Simulation summary

With HSE06 hybrid DFT, we obtain for V6WO12 [R-3] a formation energy of -2.61 eV atom⁻¹.
Calculations on Sn3N4 [R-3m, no. 166] with r2SCAN meta-GGA yield a formation energy of 0.40 eV atom⁻¹.
Calculations on FrBaF3 [R3c, no. 161] with DFT (PBEsol) yield a formation energy of -3.32 eV atom⁻¹.
Calculations on Pb4SnS3TeSe [Imm2, no. 44] with r2SCAN meta-GGA yield a formation energy of -0.56 eV atom⁻¹.
Calculations on Na2ScAsS4 [P2/m, no. 10] with HSE06 hybrid DFT yield a formation energy of -1.25 eV atom⁻¹.
Calculations on ZrSe [P6_3mc, no. 186] with DFT (PBEsol) yield a formation energy of -0.87 eV atom⁻¹.
Calculations on CuInAl2Ga2O8 [Imm2] with BEEF-vdW (remark: doubtful: it includes the strain energy of another functional's geometry) yield a formation energy of -2.02 eV atom⁻¹.
With DFT (PBEsol), we obtain for PtNi2Ga [I-4m2, no. 119] a formation energy of -0.38 eV atom⁻¹.
Calculations on Ag2CdGeS4 [I-42m, no. 121] with r2SCAN meta-GGA yield a formation energy of -0.45 eV atom⁻¹.
Calculations on HfZr2TiN4 [Pmm2] with DFT (PBEsol) yield a formation energy of -1.88 eV atom⁻¹.
Calculations on Y3SnSb4 [Pm-3m, no. 221] with DFT (PBEsol) yield a formation energy of -0.84 eV atom⁻¹.
With r2SCAN+D3(BJ)-ATM, we obtain for CdHgC4N4Se2S2 [C2, no. 5] (remark: doubtful: it includes the strain energy of another functional's geometry) a formation energy of 0.16 eV atom⁻¹.
With SCAN, we obtain for LaPd4Ag2 [I4/mmm, no. 139] (remark: doubtful: it includes the strain energy of another functional's geometry) a formation energy of -0.47 eV atom⁻¹.
With DFT-LDA, we obtain for VMoIrCu [Pmmm, no. 47] a formation energy of -0.12 eV atom⁻¹.
With HSE06 hybrid DFT, we obtain for Hf3TiAl2C2 [P3m1, no. 156] a formation energy of -0.78 eV atom⁻¹.
Calculations on Li2MgSiSe3S [P1, no. 1] with optB88-vdW yield a formation energy of -1.15 eV atom⁻¹.
With DFT-LDA, we obtain for SrZnSb [C2/m] a formation energy of -0.66 eV atom⁻¹.
With SCAN, we obtain for Mo3S4SeTe [Cm, no. 8] (remark: doubtful: it includes the strain energy of another functional's geometry) a formation energy of -0.79 eV atom⁻¹.
With DFT (PBEsol), we obtain for CrMoPt8 [P4/m, no. 83] a formation energy of -0.21 eV atom⁻¹.
Calculations on NbPt3 [I4/mmm, no. 139] with AM05 (remark: doubtful: it includes the strain energy of another functional's geometry) yield a formation energy of -0.67 eV atom⁻¹.
Calculations on Nb6GaBi [Pm-3] with PBEsol+SOC (remark: doubtful: it includes the strain energy of another functional's geometry) yield a formation energy of -0.06 eV atom⁻¹.
With DFT (PBEsol), we obtain for PbGe3 [I-42d] a formation energy of 0.16 eV atom⁻¹.
Calculations on Al2CO [R-3m, no. 166] with WC (remark: doubtful: it includes the strain energy of another functional's geometry) yield a formation energy of -1.32 eV atom⁻¹.
With r2SCAN meta-GGA, we obtain for YVO4 [P2/c, no. 13] a formation energy of -3.26 eV atom⁻¹.